| Crystal | Symmetry | System | Theory | Remark | Effective activation energy for diffusion via the Os antisite-vacancy pair at 300 °C (formation + migration) [eV] | Q_eff for diffusion via divacancies at 300 °C, E_f + Em [eV] | Effective activation energy for diffusion via the Al interstitial at 300 °C (formation + migration) [eV] |
|---|---|---|---|---|---|---|---|
| OsAl | Pm-3m | 0.2 at.% excess Al | PBEsol + dilute-defect thermodynamics | the same calculation in r2SCAN missed its lab check on diffusion in compounds; a lower path may exist | 7.07 | 6.01 | 5.68 |